Compound, Symmetry, Case, Method, Remark, Result
Nb7Ru, I4/mmm, "neutral niobium-site vacancy (V_Nb) (site 1 of 3), 32-site supercell, μ_Nb at the Nb-rich limit", DFT-PBEsol, -, formation energy 2.56 eV
Sr5Mg, -, "(10-10) film, about 12 Å thick ({11-20} on the underlying hexagonal axes), with Cd for the outermost Sr", DFT-PBEsol, doubtful, density of states within about 0.2 eV of the Fermi level 1.111 states/eV per atom